First-principles data

When orthorhombic CaPtGa2(010) surface in #63 (10.1 Å film) is calculated with r2SCAN, the electron work function is 2.74 eV. When a (100) film of La2Ru2Ga2C (about 13 Å thick (on the ordered crystal's own axes), with In for the outermost Ga) is calculated with PBEsol, the electron work function is 3.81 eV.